Computed values

gaseous WF5(NiPr2), name: (diisopropylamido)pentafluorotungsten by ωB97X-D3(BJ) => largest F-W-N angle 176 degrees